When La2TiScO6 [R-3] is calculated with SevenNet-0 (machine-learned potential) (remark: without LO-TO splitting), the highest optical phonon frequency at Γ is 585 cm-1.